Computed values

Calculations on an O atom (bonded to 2 In and 1 Ga; 2.63 Å from the defect) at an O vacancy (charge 0; the missing O was bonded to 1 In and 2 Ga; nearest metals Ga at 1.4 Å, Ga at 1.5 Å, In at 2.3 Å, In at 3.3 Å and In at 3.7 Å) in amorphous InGaZnO4 (cooled at 270 K/ps) with r2SCAN (remark: such values missed their lab check; a learned potential made the glass; includes a lasting rearrangement of the glass) yield an electric quadrupole coupling constant C_Q of the O-17 nucleus of 4.29 MHz and a quadrupolar asymmetry parameter η_Q of 0.43.